Computed values

Sn2BaCs2Te4 in C2/m / HSE06 / lattice constant a: 19.71 Å / lattice constant b: 4.571 Å / lattice constant c: 9.782 Å / density: 4.903 g/cm³ / mean distance to the nearest neighbour: 3.184 Å / β of the conventional cell: 117.8 °
double perovskite WCdBa2O6 in Fm-3m, P = 3 GPa / PBEsol / lattice constant a: 8.275 Å / density: 7.816 g/cm³ / mean distance to the nearest neighbour: 2.149 Å / shortest distance from W to its first shell of neighbours: 1.915 Å / longest distance from W to its first shell of neighbours: 1.915 Å / change in volume: -2.084 %